First-principles data

Within DD-PBE0, an interstitial O2 molecule in amorphous InGaZnO4 of low density (5.24 g/cm³) (remark: a learned potential made the glass; not checked against measurements; only 4 of 8 sites gave a value; it may sooner change its charge at most sites; a lower hop is often missed; one hop doesn't show how mobile it is; the sites that gave a value needn't be typical) is found to have a site-to-site standard deviation of the lowest activation energy for a single O2 hop (sites beside voids, charge 0) of 0.70 eV.